According to WC, cubic Laves phase lanthanum dialuminide has a mean density of states in a window of roughly ±0.2 eV centred on E_F of 0.652 states/eV per atom.
According to GFN1-xTB (tight binding), SnSi7Ge8 in Cm (ε_biax = -1.2% in the (100) plane) has a strain energy of 3.317 meV/atom and an average in-plane stress (tensile positive) of -1.898 GPa.